According to r2SCAN+rVV10 with HSE06 band edges, the In_Cd defect in stannite CdCu2GeTe4 has a trap level Et − Ev (0/+) of 0.67 eV and a trap depth Ec − Et (0/+) of 0.02 eV.